Simulation summary

transition-state theory on PBEsol predicts that a lone iridium adatom at a B step on Ir(111) whose edge has manganese in every second site (remark: the same calculation in r2SCAN+rVV10 missed its lab check on barriers; the adatom is metastable, as it's lower once it enters or rearranges the surface; the added element's arrangement is assumed; the prefactor is assumed, and may be tenfold off) has a Γ_edge per path for hops along the step foot at 25 °C of 0.15 s⁻¹, a Γ_edge per path for hops along the step foot at 100 °C of 69 s⁻¹, a Γ_edge per path for hops along the step foot at 250 °C of 73000 s⁻¹ and a Γ_edge per path for hops along the step foot at 400 °C of 3.5e+06 s⁻¹. transition-state theory on RPBE with PBEsol's prefactor predicts that one adsorbed Cu atom at a step along the close-packed direction of Cu(100) with an alternating Cu–Ta edge (remark: the same calculation in r2SCAN+rVV10 missed its lab check on barriers; the added element's arrangement is assumed) has a Γ_edge per path for hops along the step foot at 25 °C of 2.1e+10 s⁻¹ and a Γ_edge per path for hops along the step foot at 100 °C of 5.8e+10 s⁻¹. transition-state theory on RPBE with r2SCAN+rVV10's prefactor predicts that a single W adatom at a close-packed step of Mo(110) (remark: the same calculation in r2SCAN+rVV10 missed its lab check on barriers) has a Γ_edge per path for hops along the step foot at 25 °C of 2.6 s⁻¹, a Γ_edge per path for hops along the step foot at 100 °C of 660 s⁻¹, a Γ_edge per path for hops along the step foot at 250 °C of 360000 s⁻¹ and a Γ_edge per path for hops along the step foot at 400 °C of 1.2e+07 s⁻¹. transition-state theory on RPBE with r2SCAN+rVV10's prefactor gives an Al monomer at an A step, the kind with square microfacets, on Al(111) (remark: the same calculation in r2SCAN+rVV10 missed its lab check on barriers) a Γ_edge per path for hops along the step foot at 25 °C of 9e+06 s⁻¹, a Γ_edge per path for hops along the step foot at 100 °C of 1.3e+08 s⁻¹, a Γ_edge per path for hops along the step foot at 250 °C of 2.8e+09 s⁻¹ and a Γ_edge per path for hops along the step foot at 400 °C of 1.5e+10 s⁻¹. transition-state theory on r2SCAN+rVV10 with PBEsol's prefactor predicts that a lone Ir adatom at a step of Rh(100) whose edge runs along a close-packed row (remark: this method missed its lab check on barriers; the program warned about an electronic state; the slab's magnetism may be an artefact) has a Γ_edge per path for hops along the step foot at 25 °C of 0.0011 s⁻¹, a Γ_edge per path for hops along the step foot at 100 °C of 1.4 s⁻¹, a Γ_edge per path for hops along the step foot at 250 °C of 5100 s⁻¹ and a Γ_edge per path for hops along the step foot at 400 °C of 480000 s⁻¹. transition-state theory on r2SCAN+rVV10 with PBEsol's prefactor predicts that a single Ru adatom at an A step (square microfacet) of Ru(0001) whose edge carries Ag in every third site (remark: this method missed its lab check on barriers; the adatom is metastable, as it's lower once it enters or rearranges the surface; the slab's magnetism may be an artefact; the added element's arrangement is assumed) has a Γ_edge per path for hops along the step foot at 25 °C of 1.9e-11 s⁻¹, a Γ_edge per path for hops along the step foot at 100 °C of 9.7e-07 s⁻¹, a Γ_edge per path for hops along the step foot at 250 °C of 0.23 s⁻¹ and a Γ_edge per path for hops along the step foot at 400 °C of 220 s⁻¹. transition-state theory on r2SCAN+rVV10 with PBEsol's prefactor predicts that an Pd monomer at an A step, the kind with square microfacets, on Pd(111) (remark: this method missed its lab check on barriers; the slab's magnetism may be an artefact) has a Γ_edge per path for hops along the step foot at 25 °C of 72000 s⁻¹, a Γ_edge per path for hops along the step foot at 100 °C of 2.5e+06 s⁻¹, a Γ_edge per path for hops along the step foot at 250 °C of 1.4e+08 s⁻¹ and a Γ_edge per path for hops along the step foot at 400 °C of 1.4e+09 s⁻¹. transition-state theory on r2SCAN+rVV10 with RPBE's prefactor gives a single Ru adatom at a close-packed step of fcc Co(100) (remark: this method missed its lab check on barriers; the adatom is metastable, as it's lower once it enters or rearranges the surface) a Γ_edge per path for hops along the step foot at 25 °C of 1.5e+07 s⁻¹, a Γ_edge per path for hops along the step foot at 100 °C of 1.7e+08 s⁻¹, a Γ_edge per path for hops along the step foot at 250 °C of 2.6e+09 s⁻¹ and a Γ_edge per path for hops along the step foot at 400 °C of 1.2e+10 s⁻¹. transition-state theory on RPBE with PBEsol's prefactor predicts that a single Cu atom adsorbed at the B step edge (triangular microfacet) of Pt(111) (remark: the same calculation in r2SCAN+rVV10 missed its lab check on barriers; the program warned about an electronic state) has a Γ_edge per path for hops along the step foot at 25 °C of 1.9e+08 s⁻¹, a Γ_edge per path for hops along the step foot at 100 °C of 1.2e+09 s⁻¹, a Γ_edge per path for hops along the step foot at 250 °C of 1e+10 s⁻¹ and a Γ_edge per path for hops along the step foot at 400 °C of 3.3e+10 s⁻¹. transition-state theory on PBEsol with r2SCAN+rVV10's prefactor gives an Ag monomer at an A step, the kind with square microfacets, on Ag(111) (remark: the same calculation in r2SCAN+rVV10 missed its lab check on barriers) a Γ_edge per path for hops along the step foot at 25 °C of 1.5e+07 s⁻¹, a Γ_edge per path for hops along the step foot at 100 °C of 1.7e+08 s⁻¹, a Γ_edge per path for hops along the step foot at 250 °C of 2.6e+09 s⁻¹ and a Γ_edge per path for hops along the step foot at 400 °C of 1.2e+10 s⁻¹.